Calculated properties

Compound & System & Method & Remark & ΔBE(Hf 4f7/2) vs. the substrate peak [eV] \\
\hline
amorphous HfO2 with 6.7 F per nm² & surface Hf atom (bonded to 5 O and F, and to C of the adsorbate; 3.3 Å below the adsorbate-free surface's top heavy atom) beside intact adsorbed AlEt3, coverage 0.84 per nm² & HSE06 ΔSCF on r²SCAN+rVV10 geometries & its lab check passed, but had no case like this; one small patch, and a learned potential made the glass; the surface is metastable, as it has a lower form; less sure for a transition metal in a compound & 0.79 \\